r2SCAN with HSE06 band edges predicts that the point defect C_{Ge} in α-quartz germanium(IV) oxide (dopant-favourable growth limit, (Δμ_C, Δμ_Ge) = (-1.89, -3.08) eV with respect to the elements) (remark: not checked against measurements) has a formation energy with Fermi level at valence band top (charge 0) of 1.92 eV, a formation energy with Fermi level at valence band top (charge -2) of 13.84 eV and a formation energy with Fermi level in mid gap of 1.92 eV.
r2SCAN+rVV10 with HSE06 band edges predicts that the point defect Mn_{Sn} in alpha-tin(II) oxide (dopant-favourable growth limit, (Δμ_Mn, Δμ_Sn) = (-1.19, 0) eV with respect to the elements) (remark: an unsure finite-size correction; not checked against measurements) has a formation energy with Fermi level at valence band top (charge +1) of 0.94 eV, a formation energy with Fermi level at valence band top (charge 0) of 0.72 eV and a formation energy with Fermi level in mid gap of 0.72 eV.
r2SCAN with HSE06 band edges predicts that the point defect Zr_{Al} in aluminium nitride (AlN) (dopant-favourable growth limit, (Δμ_Zr, Δμ_Al) = (-1.05, -0.4) eV with respect to the elements) (remark: not checked against measurements) has a formation energy with Fermi level at valence band top (charge +1) of -1.24 eV, a formation energy with Fermi level at valence band top (charge 0) of 3.47 eV, a formation energy with Fermi level at valence band top (charge -1) of 8.74 eV, a formation energy with Fermi level at valence band top (charge -2) of 14.69 eV and a formation energy with Fermi level in mid gap of 1.56 eV.
DFT-HSE06 gives the point defect Cr_{Si} in disilicon dinitride oxide (Si2ON2) (space group Cmc21) (Δμi = 0 for all elements, relative to the elemental phases) (remark: a hybrid suits this metal reservoir poorly; not checked against measurements) a formation energy with Fermi level at valence band top (charge -4) of 24.43 eV.
r2SCAN+rVV10 with HSE06 band edges gives Pb on W's site in 2H-WS2 (space group P63/mmc) (in the growth that favours it most, with chemical potentials relative to the elements of -1.34 eV for Pb and -2.74 eV for W) (remark: a lower state may be missing; not checked against measurements) a formation energy with Fermi level at valence band top (charge +1) of 5.55 eV and a formation energy with Fermi level at valence band top (charge 0) of 5.51 eV.
r2SCAN with HSE06 band edges predicts that the point defect Au_{Al} in aluminium arsenide (AlAs) (dopant-favourable growth limit, (Δμ_Au, Δμ_Al) = (0, -1.17) eV with respect to the elements) (remark: not checked against measurements) has a formation energy with Fermi level at valence band top (charge 0) of 1.75 eV, a formation energy with Fermi level at valence band top (charge -1) of 2.67 eV, a formation energy with Fermi level at valence band top (charge -2) of 4.14 eV and a formation energy with Fermi level in mid gap of 1.62 eV.
r2SCAN with HSE06 band edges predicts that Pd on Ge's site in GeSi3 (space group P-4m2) (an ordered alloy, in the growth that favours it most, with chemical potentials relative to the elements of -1.02 eV for Pd and 0 eV for Ge) (remark: the defect may not keep this charge in a larger cell; not checked against measurements) has a formation energy with Fermi level at valence band top (charge -2) of 4.19 eV.
r2SCAN+rVV10 with HSE06 band edges gives the point defect F_{Sb} in indium monoantimonide (InSb) (dopant-favourable growth limit, (Δμ_F, Δμ_Sb) = (-3.79, -0.41) eV with respect to the elements) (remark: an unsure finite-size correction; not checked against measurements) a formation energy with Fermi level at valence band top (charge +2) of 1.59 eV, a formation energy with Fermi level at valence band top (charge 0) of 1.80 eV, a formation energy with Fermi level at valence band top (charge -2) of 2.93 eV and a formation energy with Fermi level in mid gap of 1.80 eV.
r2SCAN with HSE06 band edges predicts that the point defect Ni_{i} in ordered Sc0.125Al0.875N (space group Cm) (alloy with ordered site occupancies, growth conditions best suited to forming the defect, μ_Ni − μ_Ni(elemental) = 0 eV) (remark: a lower state may be missing; an unsure finite-size correction; not checked against measurements) has a formation energy with Fermi level at valence band top (charge +3) of -1.01 eV.
DFT-HSE06 gives interstitial Ti in HfO2 (space group Pca21) (with the pure elements as reservoirs) (remark: a lower state may be missing; a hybrid suits this metal reservoir poorly; not checked against measurements) a formation energy with Fermi level at valence band top (charge 0) of 4.60 eV and a formation energy with Fermi level at valence band top (charge -2) of 15.69 eV.
DFT-HSE06 predicts that Cr on Ti's site in rutile TiO2 (space group P42/mnm) (with the pure elements as reservoirs) (remark: a hybrid suits this metal reservoir poorly; not checked against measurements) has a formation energy with Fermi level at valence band top (charge -2) of 8.16 eV.
r2SCAN+rVV10 with HSE06 band edges + a hydrogenic model with r2SCAN's band mass gives the point defect C_{i} in rhombohedral diantimony tritelluride (space group R-3m) (best-case growth conditions for incorporation, μ_C = 0 eV with the elemental standard state as zero) (remark: an unsure finite-size correction; a lower state may be missing; not checked against measurements) a formation energy with Fermi level at valence band top (charge 0) of 3.79 eV and a formation energy with Fermi level at valence band top (charge -1) of 3.79 eV.
DFT-HSE06 gives the point defect B_{i} in aluminium antimonide (AlSb) (Δμi = 0 for all elements, relative to the elemental phases) (remark: a lower state may be missing; not checked against measurements) a formation energy with Fermi level at valence band top (charge -1) of 5.33 eV.
r2SCAN with HSE06 band edges predicts that Ta on Zn's site in wurtzite ZnO (space group P63mc) (in the growth that favours it most, with chemical potentials relative to the elements of -2.73 eV for Ta and 0 eV for Zn) (remark: an unsure finite-size correction; not checked against measurements) has a formation energy with Fermi level at valence band top (charge +3) of -4.92 eV and a formation energy with Fermi level in mid gap of -1.11 eV.
r2SCAN with HSE06 band edges predicts that the point defect Ar_{i} in B-ditantalum pentoxide (best-case growth conditions for incorporation, μ_Ar = 0 eV with the elemental standard state as zero) (remark: a lower state may be missing; not checked against measurements) has a formation energy with Fermi level at valence band top (charge +2) of 1.75 eV, a formation energy with Fermi level at valence band top (charge +1) of 3.57 eV, a formation energy with Fermi level at valence band top (charge 0) of 4.93 eV and a formation energy with Fermi level in mid gap of 4.93 eV.
r2SCAN with HSE06 band edges + a hydrogenic model with r2SCAN's band mass predicts that the point defect Mg_{i} in zinc blende cadmium monosulfide (space group F-43m) (best-case growth conditions for incorporation, μ_Mg = -1.74 eV with the elemental standard state as zero) (remark: a lower state may be missing; not checked against measurements) has a formation energy with Fermi level at valence band top (charge +1) of 0.13 eV and a formation energy with Fermi level at valence band top (charge 0) of 2.21 eV.
r2SCAN+rVV10 with HSE06 band edges gives the point defect Ti_{Mo} in 2H-molybdenum(IV) telluride (dopant-favourable growth limit, (Δμ_Ti, Δμ_Mo) = (-2.5, -0.92) eV with respect to the elements) (remark: not checked against measurements) a formation energy with Fermi level at valence band top (charge 0) of 0.91 eV, a formation energy with Fermi level at valence band top (charge -1) of 1.34 eV, a formation energy with Fermi level at valence band top (charge -2) of 2.07 eV and a formation energy with Fermi level in mid gap of 0.75 eV.
r2SCAN with HSE06 band edges gives the point defect Bi_{As} in gallium monoarsenide (GaAs) (dopant-favourable growth limit, (Δμ_Bi, Δμ_As) = (0, -0.85) eV with respect to the elements) (remark: the defect may not keep this charge in a larger cell; not checked against measurements) a formation energy with Fermi level at valence band top (charge +2) of 0.83 eV and a formation energy with Fermi level at valence band top (charge +1) of 0.57 eV.
DFT-HSE06 predicts that the point defect S_{O} in IGZO (ZnInGaO4) (space group R3m) (3a site coordinated by 1 Ga and 3 Zn, average neighbour distance 1.98 Å, with elemental reservoirs) (remark: an unsure finite-size correction; not checked against measurements) has a formation energy with Fermi level at valence band top (charge +6) of -4.09 eV.
r2SCAN with HSE06 band edges predicts that the point defect Na_{i} in zinc blende boron monoarsenide (best-case growth conditions for incorporation, μ_Na = -1.34 eV with the elemental standard state as zero) (remark: a lower state may be missing; not checked against measurements) has a formation energy with Fermi level at valence band top (charge +1) of 4.42 eV and a formation energy with Fermi level in mid gap of 5.34 eV.
DFT-HSE06 gives the point defect B_{O} in magnesium monoxide (MgO) (Δμi = 0 for all elements, relative to the elemental phases) (remark: not checked against measurements) a formation energy with Fermi level at valence band top (charge -2) of 21.78 eV.
r2SCAN with HSE06 band edges gives the point defect Ni_{La} in hexagonal lanthanum sesquioxide (space group P-3m1) (dopant-favourable growth limit, (Δμ_Ni, Δμ_La) = (-1.12, -7.03) eV with respect to the elements) (remark: not checked against measurements) a formation energy with Fermi level at valence band top (charge -3) of 11.49 eV and a formation energy with Fermi level in mid gap of 1.36 eV.
r2SCAN+rVV10 with HSE06 band edges predicts that the point defect Ge_{Se} in 2H-tungsten(IV) selenide (space group P63/mmc) (dopant-favourable growth limit, (Δμ_Ge, Δμ_Se) = (0, -0.92) eV with respect to the elements) (remark: the defect may not keep this charge in a larger cell; not checked against measurements) has a formation energy with Fermi level at valence band top (charge +2) of 2.91 eV and a formation energy with Fermi level at valence band top (charge +1) of 2.51 eV.
r2SCAN with HSE06 band edges predicts that the point defect Ti_{i} in polar orthorhombic zirconium(IV) oxide (best-case growth conditions for incorporation, μ_Ti = -0.31 eV with the elemental standard state as zero) (remark: a lower state may be missing; not checked against measurements) has a formation energy with Fermi level at valence band top (charge +4) of -10.64 eV, a formation energy with Fermi level at valence band top (charge +3) of -7.86 eV, a formation energy with Fermi level at valence band top (charge +2) of -4.59 eV, a formation energy with Fermi level at valence band top (charge +1) of -0.64 eV, a formation energy with Fermi level at valence band top (charge 0) of 3.48 eV and a formation energy with Fermi level in mid gap of 0.36 eV.
DFT-HSE06 predicts that interstitial C in Al7BN8 (space group Cm) (an ordered alloy, with the pure elements as reservoirs) (remark: a lower state may be missing; not checked against measurements) has a formation energy with Fermi level at valence band top (charge -2) of 11.39 eV.
r2SCAN with HSE06 band edges predicts that Mn on Al's site in alpha-Al2O3 (space group R-3c) (in the growth that favours it most, with chemical potentials relative to the elements of -2.46 eV for Mn and -5.38 eV for Al) (remark: not checked against measurements) has a formation energy with Fermi level at valence band top (charge +1) of -2.61 eV, a formation energy with Fermi level at valence band top (charge 0) of 0.68 eV, a formation energy with Fermi level at valence band top (charge -1) of 4.94 eV, a formation energy with Fermi level at valence band top (charge -2) of 13.55 eV and a formation energy with Fermi level in mid gap of 0.68 eV.
r2SCAN with HSE06 band edges gives the point defect Br_{O} in zirconium(IV) silicate (ZrSiO4) (space group I41/amd) (dopant-favourable growth limit, (Δμ_Br, Δμ_O) = (-1.41, -4.53) eV with respect to the elements) (remark: not converged with the cell's size; not checked against measurements) a formation energy with Fermi level at valence band top (charge +1) of 0.19 eV, a formation energy with Fermi level at valence band top (charge 0) of 5.23 eV, a formation energy with Fermi level at valence band top (charge -1) of 9.91 eV and a formation energy with Fermi level in mid gap of 3.41 eV.
r2SCAN+rVV10 with HSE06 band edges predicts that the point defect O_{i} in gamma-indium(II) selenide (best-case growth conditions for incorporation, μ_O = -2.8 eV with the elemental standard state as zero) (remark: a lower state may be missing; not checked against measurements) has a formation energy with Fermi level at valence band top (charge 0) of 0.97 eV, a formation energy with Fermi level at valence band top (charge -2) of 3.52 eV and a formation energy with Fermi level in mid gap of 0.97 eV.
r2SCAN with HSE06 band edges gives the point defect W_{i} in indium mononitride (InN) (W chemical potential of -1.09 eV relative to its elemental reference) (remark: an unsure finite-size correction; a lower state may be missing; not checked against measurements) a formation energy with Fermi level at valence band top (charge +5) of 0.56 eV and a formation energy with Fermi level at valence band top (charge +4) of 1.00 eV.
r2SCAN+rVV10 with HSE06 band edges gives the point defect P_{i} in cristobalite-like germanium(IV) selenide (space group I-42d) (best-case growth conditions for incorporation, μ_P = 0 eV with the elemental standard state as zero) (remark: a lower state may be missing; not checked against measurements) a formation energy with Fermi level at valence band top (charge +1) of 1.15 eV, a formation energy with Fermi level at valence band top (charge 0) of 1.94 eV, a formation energy with Fermi level at valence band top (charge -1) of 2.97 eV and a formation energy with Fermi level in mid gap of 1.78 eV.
r2SCAN with HSE06 band edges predicts that the point defect Mn_{i} in zinc blende carborundum (best-case growth conditions for incorporation, μ_Mn = -0.39 eV with the elemental standard state as zero) (remark: a lower state may be missing; an unsure finite-size correction; not checked against measurements) has a formation energy with Fermi level at valence band top (charge +4) of 3.49 eV and a formation energy with Fermi level at valence band top (charge +3) of 2.73 eV.
DFT-HSE06 predicts that interstitial Ta in BN (space group F-43m) (with the pure elements as reservoirs) (remark: a lower state may be missing; an unsure finite-size correction; the guest may have taken a host atom's site; a hybrid suits this metal reservoir poorly; not checked against measurements) has a formation energy with Fermi level at valence band top (charge +5) of 11.22 eV.